RuIrNi2Si8 (space group No. 123)
functional: GGA-PBEsol
C33: 230.1 GPa
C44: 85.62 GPa
ν (Hill average): 0.365
polycrystalline P-wave velocity: 6.213 km s⁻¹
aggregate shear-wave velocity VS: 2.861 km s⁻¹
Debye characteristic temperature from elastic data: 398.3 K

Zr3C2As (space group P63/mmc)
functional: GGA-PBEsol
C33: 324.6 GPa
C44: 154.8 GPa
ν (Hill average): 0.258
polycrystalline P-wave velocity: 6.970 km s⁻¹
aggregate shear-wave velocity VS: 3.981 km s⁻¹
Debye characteristic temperature from elastic data: 535.4 K